Calculated properties

PBEsol (partly with r2SCAN force constants) + T-matrix and Boltzmann transport predicts that interstitial Ni in zinc-blende GeSi (F-43m) (ordered model, neutral, 1e20 defects/cm³) (remark: the same calculation in r2SCAN missed its lab check; the real, disordered material conducts heat much less well; rough, as an atom is too loosely held to be harmonic) has a mode-averaged phonon-defect scattering rate at 0.5 THz with only the interatomic force constants (IFCs) perturbed of 0.0049 ns⁻¹, a mode-averaged phonon-defect scattering rate at 1 THz with only the interatomic force constants (IFCs) perturbed of 0.090 ns⁻¹, a mode-averaged phonon-defect scattering rate at 1.5 THz with only the interatomic force constants (IFCs) perturbed of 0.68 ns⁻¹, a mode-averaged phonon-defect scattering rate at 2 THz with only the interatomic force constants (IFCs) perturbed of 8.8 ns⁻¹, a mode-averaged phonon-defect scattering rate at 3 THz with only the interatomic force constants (IFCs) perturbed of 56 ns⁻¹ and a mode-averaged phonon-defect scattering rate at 4 THz with only the interatomic force constants (IFCs) perturbed of 54 ns⁻¹.
HSE06 (partly with r2SCAN force constants) + T-matrix and Boltzmann transport predicts that Ru on Al's site in zinc-blende AlAs (F-43m) (charge +1, no free-carrier scattering, 1e20 defects/cm³) (remark: the same calculation in r2SCAN missed its lab check on dopants that give free carriers; the defect's scattering is probably a little low) has a mode-averaged phonon-defect scattering rate at 0.5 THz with only the interatomic force constants (IFCs) perturbed of 0.0020 ns⁻¹, a mode-averaged phonon-defect scattering rate at 1 THz with only the interatomic force constants (IFCs) perturbed of 0.031 ns⁻¹, a mode-averaged phonon-defect scattering rate at 1.5 THz with only the interatomic force constants (IFCs) perturbed of 0.24 ns⁻¹, a mode-averaged phonon-defect scattering rate at 2 THz with only the interatomic force constants (IFCs) perturbed of 1.8 ns⁻¹, a mode-averaged phonon-defect scattering rate at 3 THz with only the interatomic force constants (IFCs) perturbed of 13 ns⁻¹ and a mode-averaged phonon-defect scattering rate at 4 THz with only the interatomic force constants (IFCs) perturbed of 20 ns⁻¹.
HSE06 (partly with r2SCAN force constants) + T-matrix and Boltzmann transport gives Cu on C's site in 4H-SiC (P63mc) (4H polytype, quasi-cubic (k) C site, neutral, 3 unpaired electrons, 1e20 defects/cm³) (remark: the same calculation in r2SCAN missed its lab check; leaves out scattering by the defect's spin or reorientation; from a small supercell, whose images affect the defect strongly) a mode-averaged phonon-defect scattering rate at 2 THz with only the interatomic force constants (IFCs) perturbed of 0.23 ns⁻¹, a mode-averaged phonon-defect scattering rate at 3 THz with only the interatomic force constants (IFCs) perturbed of 1.4 ns⁻¹, a mode-averaged phonon-defect scattering rate at 4 THz with only the interatomic force constants (IFCs) perturbed of 7.1 ns⁻¹, a mode-averaged phonon-defect scattering rate at 6 THz with only the interatomic force constants (IFCs) perturbed of 290 ns⁻¹, a mode-averaged phonon-defect scattering rate at 8 THz with only the interatomic force constants (IFCs) perturbed of 110 ns⁻¹ and a mode-averaged phonon-defect scattering rate at 12 THz with only the interatomic force constants (IFCs) perturbed of 110 ns⁻¹.
r2SCAN + T-matrix and Boltzmann transport predicts that Ge on P's site in zinc-blende AlP (F-43m) (charge -1, no free-carrier scattering, 1e20 defects/cm³) (remark: this method missed its lab check on dopants that give free carriers; the defect's scattering is probably a little low) has a mode-averaged phonon-defect scattering rate at 1 THz with only the interatomic force constants (IFCs) perturbed of 0.013 ns⁻¹, a mode-averaged phonon-defect scattering rate at 1.5 THz with only the interatomic force constants (IFCs) perturbed of 0.072 ns⁻¹, a mode-averaged phonon-defect scattering rate at 2 THz with only the interatomic force constants (IFCs) perturbed of 0.27 ns⁻¹, a mode-averaged phonon-defect scattering rate at 3 THz with only the interatomic force constants (IFCs) perturbed of 3.0 ns⁻¹, a mode-averaged phonon-defect scattering rate at 4 THz with only the interatomic force constants (IFCs) perturbed of 28 ns⁻¹ and a mode-averaged phonon-defect scattering rate at 6 THz with only the interatomic force constants (IFCs) perturbed of 33 ns⁻¹.
PBEsol (partly with r2SCAN force constants) + T-matrix and Boltzmann transport predicts that V on C's site in C (Fd-3m) (charge +1, V relaxed off the site, no free-carrier scattering, 1e20 defects/cm³) (remark: the same calculation in r2SCAN missed its lab check on dopants that give free carriers; from a small supercell, whose images affect the defect strongly) has a mode-averaged phonon-defect scattering rate at 4 THz with only the interatomic force constants (IFCs) perturbed of 0.30 ns⁻¹, a mode-averaged phonon-defect scattering rate at 6 THz with only the interatomic force constants (IFCs) perturbed of 1.6 ns⁻¹, a mode-averaged phonon-defect scattering rate at 8 THz with only the interatomic force constants (IFCs) perturbed of 5.5 ns⁻¹, a mode-averaged phonon-defect scattering rate at 12 THz with only the interatomic force constants (IFCs) perturbed of 40 ns⁻¹, a mode-averaged phonon-defect scattering rate at 16 THz with only the interatomic force constants (IFCs) perturbed of 170 ns⁻¹ and a mode-averaged phonon-defect scattering rate at 24 THz with only the interatomic force constants (IFCs) perturbed of 120 ns⁻¹.
r2SCAN + T-matrix and Boltzmann transport gives an Al_In center in bixbyite In2O3 (Ia-3, no. 206) (In(S6) site, q = +2, without phonon-carrier scattering, n_def = 1e20 cm⁻³) (remark: this method missed its lab check on dopants that give free carriers; the defect's scattering is probably a little low) a mode-averaged phonon-defect scattering rate at 0.5 THz with only the interatomic force constants (IFCs) perturbed of 0.14 ns⁻¹, a mode-averaged phonon-defect scattering rate at 1 THz with only the interatomic force constants (IFCs) perturbed of 2.8 ns⁻¹, a mode-averaged phonon-defect scattering rate at 1.5 THz with only the interatomic force constants (IFCs) perturbed of 23 ns⁻¹, a mode-averaged phonon-defect scattering rate at 2 THz with only the interatomic force constants (IFCs) perturbed of 82 ns⁻¹, a mode-averaged phonon-defect scattering rate at 3 THz with only the interatomic force constants (IFCs) perturbed of 110 ns⁻¹ and a mode-averaged phonon-defect scattering rate at 4 THz with only the interatomic force constants (IFCs) perturbed of 110 ns⁻¹.
r2SCAN + T-matrix and Boltzmann transport predicts that Cu on In's site in zinc-blende InP (F-43m) (charge -2, no free-carrier scattering, 1e20 defects/cm³) (remark: this method missed its lab check on dopants that give free carriers; the defect's scattering is probably a little low; the change in the bonds probably reaches beyond the atoms calculated) has a mode-averaged phonon-defect scattering rate at 0.5 THz with only the interatomic force constants (IFCs) perturbed of 0.0095 ns⁻¹, a mode-averaged phonon-defect scattering rate at 1 THz with only the interatomic force constants (IFCs) perturbed of 0.31 ns⁻¹, a mode-averaged phonon-defect scattering rate at 1.5 THz with only the interatomic force constants (IFCs) perturbed of 2.8 ns⁻¹, a mode-averaged phonon-defect scattering rate at 2 THz with only the interatomic force constants (IFCs) perturbed of 20 ns⁻¹ and a mode-averaged phonon-defect scattering rate at 3 THz with only the interatomic force constants (IFCs) perturbed of 27 ns⁻¹.
PBEsol (partly with r2SCAN force constants) + T-matrix and Boltzmann transport gives a Ge_Al center in sapphire (Al2O3) (q = +1, defect density 1×10²⁰ cm⁻³, without phonon-carrier scattering) (remark: the same calculation in r2SCAN missed its lab check on dopants that give free carriers; the defect's scattering is probably a little low) a mode-averaged phonon-defect scattering rate at 2 THz with only the interatomic force constants (IFCs) perturbed of 0.015 ns⁻¹, a mode-averaged phonon-defect scattering rate at 3 THz with only the interatomic force constants (IFCs) perturbed of 0.096 ns⁻¹, a mode-averaged phonon-defect scattering rate at 4 THz with only the interatomic force constants (IFCs) perturbed of 0.40 ns⁻¹, a mode-averaged phonon-defect scattering rate at 6 THz with only the interatomic force constants (IFCs) perturbed of 3.6 ns⁻¹, a mode-averaged phonon-defect scattering rate at 8 THz with only the interatomic force constants (IFCs) perturbed of 14 ns⁻¹ and a mode-averaged phonon-defect scattering rate at 12 THz with only the interatomic force constants (IFCs) perturbed of 47 ns⁻¹.
r2SCAN + T-matrix and Boltzmann transport gives a Mg_i center in zincblende AsGa (q = +2, defect density 1×10²⁰ cm⁻³, without phonon-carrier scattering) (remark: this method missed its lab check on dopants that give free carriers; the defect's scattering is probably a little low) a mode-averaged phonon-defect scattering rate at 0.5 THz with only the interatomic force constants (IFCs) perturbed of 0.0054 ns⁻¹, a mode-averaged phonon-defect scattering rate at 1 THz with only the interatomic force constants (IFCs) perturbed of 0.13 ns⁻¹, a mode-averaged phonon-defect scattering rate at 1.5 THz with only the interatomic force constants (IFCs) perturbed of 1.3 ns⁻¹, a mode-averaged phonon-defect scattering rate at 2 THz with only the interatomic force constants (IFCs) perturbed of 21 ns⁻¹, a mode-averaged phonon-defect scattering rate at 3 THz with only the interatomic force constants (IFCs) perturbed of 59 ns⁻¹ and a mode-averaged phonon-defect scattering rate at 4 THz with only the interatomic force constants (IFCs) perturbed of 52 ns⁻¹.
r2SCAN + T-matrix and Boltzmann transport gives Er on Si's site in diamond cubic Si (Fd-3m) (charge +1, Er relaxed off the site, no free-carrier scattering, 1e20 defects/cm³) (remark: this method missed its lab check on dopants that give free carriers; rough, as its electronic state depends on the k-points; sensitive to a small gap between the defect's levels) a mode-averaged phonon-defect scattering rate at 1 THz with only the interatomic force constants (IFCs) perturbed of 0.37 ns⁻¹, a mode-averaged phonon-defect scattering rate at 1.5 THz with only the interatomic force constants (IFCs) perturbed of 2.0 ns⁻¹, a mode-averaged phonon-defect scattering rate at 2 THz with only the interatomic force constants (IFCs) perturbed of 8.7 ns⁻¹, a mode-averaged phonon-defect scattering rate at 3 THz with only the interatomic force constants (IFCs) perturbed of 80 ns⁻¹, a mode-averaged phonon-defect scattering rate at 4 THz with only the interatomic force constants (IFCs) perturbed of 190 ns⁻¹ and a mode-averaged phonon-defect scattering rate at 6 THz with only the interatomic force constants (IFCs) perturbed of 140 ns⁻¹.
PBEsol (partly with r2SCAN force constants) + T-matrix and Boltzmann transport gives an Ag_Al center in w-AlN (q = -2, defect density 1×10²⁰ cm⁻³, without phonon-carrier scattering) (remark: the same calculation in r2SCAN missed its lab check on dopants that give free carriers; the defect's scattering is probably a little low; from a small supercell, whose images affect the defect strongly) a mode-averaged phonon-defect scattering rate at 2 THz with only the interatomic force constants (IFCs) perturbed of 0.64 ns⁻¹, a mode-averaged phonon-defect scattering rate at 3 THz with only the interatomic force constants (IFCs) perturbed of 4.7 ns⁻¹, a mode-averaged phonon-defect scattering rate at 4 THz with only the interatomic force constants (IFCs) perturbed of 100 ns⁻¹, a mode-averaged phonon-defect scattering rate at 6 THz with only the interatomic force constants (IFCs) perturbed of 100 ns⁻¹, a mode-averaged phonon-defect scattering rate at 8 THz with only the interatomic force constants (IFCs) perturbed of 140 ns⁻¹ and a mode-averaged phonon-defect scattering rate at 12 THz with only the interatomic force constants (IFCs) perturbed of 130 ns⁻¹.
r2SCAN + T-matrix and Boltzmann transport predicts that a Fe_Ga center in β-Ga2O3 (octahedral Ga site, neutral charge state with 5 unpaired electrons, defect concentration 1×10²⁰ cm⁻³) (remark: this method missed its lab check; leaves out scattering by the defect's spin or reorientation; the change in the bonds probably reaches beyond the atoms calculated; the longest shear waves are probably too slow) has a mode-averaged phonon-defect scattering rate at 1 THz with only the interatomic force constants (IFCs) perturbed of 0.010 ns⁻¹.
HSE06 (partly with r2SCAN force constants) + T-matrix and Boltzmann transport gives a Ca_Ga center in GaInO4Zn (R3m, no. 160) (ordered structure, -1 charge state, defect concentration 1×10²⁰ cm⁻³, electron-phonon scattering neglected) (remark: the same calculation in r2SCAN missed its lab check on dopants that give free carriers; the defect's scattering is probably a little low; the real, disordered material conducts heat much less well) a mode-averaged phonon-defect scattering rate at 0.5 THz with only the interatomic force constants (IFCs) perturbed of 0.0073 ns⁻¹, a mode-averaged phonon-defect scattering rate at 1 THz with only the interatomic force constants (IFCs) perturbed of 0.12 ns⁻¹, a mode-averaged phonon-defect scattering rate at 1.5 THz with only the interatomic force constants (IFCs) perturbed of 0.65 ns⁻¹, a mode-averaged phonon-defect scattering rate at 2 THz with only the interatomic force constants (IFCs) perturbed of 4.3 ns⁻¹, a mode-averaged phonon-defect scattering rate at 3 THz with only the interatomic force constants (IFCs) perturbed of 47 ns⁻¹ and a mode-averaged phonon-defect scattering rate at 4 THz with only the interatomic force constants (IFCs) perturbed of 48 ns⁻¹.
r2SCAN + T-matrix and Boltzmann transport gives an As_N center in c-BN (q = +2, defect density 1×10²⁰ cm⁻³, without phonon-carrier scattering) (remark: this method missed its lab check on dopants that give free carriers; the defect's scattering is probably a little low; rough, as its electronic state depends on the k-points; the force constants are rough) a mode-averaged phonon-defect scattering rate at 3 THz with only the interatomic force constants (IFCs) perturbed of 1.2 ns⁻¹, a mode-averaged phonon-defect scattering rate at 4 THz with only the interatomic force constants (IFCs) perturbed of 4.5 ns⁻¹, a mode-averaged phonon-defect scattering rate at 6 THz with only the interatomic force constants (IFCs) perturbed of 33 ns⁻¹, a mode-averaged phonon-defect scattering rate at 8 THz with only the interatomic force constants (IFCs) perturbed of 150 ns⁻¹, a mode-averaged phonon-defect scattering rate at 12 THz with only the interatomic force constants (IFCs) perturbed of 270 ns⁻¹ and a mode-averaged phonon-defect scattering rate at 16 THz with only the interatomic force constants (IFCs) perturbed of 200 ns⁻¹.
PBEsol (partly with r2SCAN force constants) + T-matrix and Boltzmann transport gives a Li_In center in ZB AsIn (q = -2, defect density 1×10²⁰ cm⁻³, without phonon-carrier scattering) (remark: the same calculation in r2SCAN missed its lab check on dopants that give free carriers; the defect's scattering is probably a little low; the change in the bonds probably reaches beyond the atoms calculated; the host's gap nearly or wholly closes in this functional) a mode-averaged phonon-defect scattering rate at 0.5 THz with only the interatomic force constants (IFCs) perturbed of 0.33 ns⁻¹, a mode-averaged phonon-defect scattering rate at 1 THz with only the interatomic force constants (IFCs) perturbed of 31 ns⁻¹, a mode-averaged phonon-defect scattering rate at 1.5 THz with only the interatomic force constants (IFCs) perturbed of 51 ns⁻¹ and a mode-averaged phonon-defect scattering rate at 2 THz with only the interatomic force constants (IFCs) perturbed of 48 ns⁻¹.
r2SCAN + T-matrix and Boltzmann transport gives Cr on Ge's site in diamond-cubic Ge (Fd-3m) (charge -1, 3 unpaired electrons, no free-carrier scattering, 1e20 defects/cm³) (remark: this method missed its lab check on dopants that give free carriers; leaves out scattering by the defect's spin or reorientation) a mode-averaged phonon-defect scattering rate at 0.5 THz with only the interatomic force constants (IFCs) perturbed of 1.3 ns⁻¹, a mode-averaged phonon-defect scattering rate at 1 THz with only the interatomic force constants (IFCs) perturbed of 250 ns⁻¹, a mode-averaged phonon-defect scattering rate at 1.5 THz with only the interatomic force constants (IFCs) perturbed of 66 ns⁻¹, a mode-averaged phonon-defect scattering rate at 2 THz with only the interatomic force constants (IFCs) perturbed of 91 ns⁻¹, a mode-averaged phonon-defect scattering rate at 3 THz with only the interatomic force constants (IFCs) perturbed of 70 ns⁻¹ and a mode-averaged phonon-defect scattering rate at 4 THz with only the interatomic force constants (IFCs) perturbed of 12 ns⁻¹.
PBEsol (partly with r2SCAN force constants) + T-matrix and Boltzmann transport gives In on Mg's site in MgO (Fm-3m) (charge +1, no free-carrier scattering, 1e20 defects/cm³) (remark: the same calculation in r2SCAN missed its lab check on dopants that give free carriers; the defect's scattering is probably a little low) a mode-averaged phonon-defect scattering rate at 2 THz with only the interatomic force constants (IFCs) perturbed of 0.068 ns⁻¹, a mode-averaged phonon-defect scattering rate at 3 THz with only the interatomic force constants (IFCs) perturbed of 0.36 ns⁻¹, a mode-averaged phonon-defect scattering rate at 4 THz with only the interatomic force constants (IFCs) perturbed of 1.2 ns⁻¹, a mode-averaged phonon-defect scattering rate at 6 THz with only the interatomic force constants (IFCs) perturbed of 6.2 ns⁻¹, a mode-averaged phonon-defect scattering rate at 8 THz with only the interatomic force constants (IFCs) perturbed of 30 ns⁻¹ and a mode-averaged phonon-defect scattering rate at 12 THz with only the interatomic force constants (IFCs) perturbed of 150 ns⁻¹.
r2SCAN + T-matrix and Boltzmann transport predicts that a Ge_Al center in AlSb (F-43m, no. 216) (q = +1, defect density 1×10²⁰ cm⁻³, without phonon-carrier scattering) (remark: this method missed its lab check on dopants that give free carriers; the defect's scattering is probably a little low) has a mode-averaged phonon-defect scattering rate at 0.5 THz with only the interatomic force constants (IFCs) perturbed of 0.0032 ns⁻¹, a mode-averaged phonon-defect scattering rate at 1 THz with only the interatomic force constants (IFCs) perturbed of 0.088 ns⁻¹, a mode-averaged phonon-defect scattering rate at 1.5 THz with only the interatomic force constants (IFCs) perturbed of 1.5 ns⁻¹, a mode-averaged phonon-defect scattering rate at 2 THz with only the interatomic force constants (IFCs) perturbed of 10 ns⁻¹ and a mode-averaged phonon-defect scattering rate at 3 THz with only the interatomic force constants (IFCs) perturbed of 7.8 ns⁻¹.
PBEsol (partly with r2SCAN force constants) + T-matrix and Boltzmann transport gives a Zn_i center in wurtzite GaN (q = +2, defect density 1×10²⁰ cm⁻³, without phonon-carrier scattering) (remark: the same calculation in r2SCAN missed its lab check on dopants that give free carriers; the defect's scattering is probably a little low) a mode-averaged phonon-defect scattering rate at 1 THz with only the interatomic force constants (IFCs) perturbed of 0.077 ns⁻¹, a mode-averaged phonon-defect scattering rate at 1.5 THz with only the interatomic force constants (IFCs) perturbed of 0.47 ns⁻¹, a mode-averaged phonon-defect scattering rate at 2 THz with only the interatomic force constants (IFCs) perturbed of 1.9 ns⁻¹, a mode-averaged phonon-defect scattering rate at 3 THz with only the interatomic force constants (IFCs) perturbed of 22 ns⁻¹, a mode-averaged phonon-defect scattering rate at 4 THz with only the interatomic force constants (IFCs) perturbed of 120 ns⁻¹ and a mode-averaged phonon-defect scattering rate at 6 THz with only the interatomic force constants (IFCs) perturbed of 120 ns⁻¹.
HSE06 (partly with r2SCAN force constants) + T-matrix and Boltzmann transport gives a Sn_B center in cubic AsB (q = +1, defect density 1×10²⁰ cm⁻³, without phonon-carrier scattering) (remark: the same calculation in r2SCAN missed its lab check on dopants that give free carriers; from a small supercell, whose images affect the defect strongly) a mode-averaged phonon-defect scattering rate at 1.5 THz with only the interatomic force constants (IFCs) perturbed of 0.14 ns⁻¹, a mode-averaged phonon-defect scattering rate at 2 THz with only the interatomic force constants (IFCs) perturbed of 0.50 ns⁻¹, a mode-averaged phonon-defect scattering rate at 3 THz with only the interatomic force constants (IFCs) perturbed of 4.2 ns⁻¹, a mode-averaged phonon-defect scattering rate at 4 THz with only the interatomic force constants (IFCs) perturbed of 61 ns⁻¹, a mode-averaged phonon-defect scattering rate at 6 THz with only the interatomic force constants (IFCs) perturbed of 62 ns⁻¹ and a mode-averaged phonon-defect scattering rate at 8 THz with only the interatomic force constants (IFCs) perturbed of 31 ns⁻¹.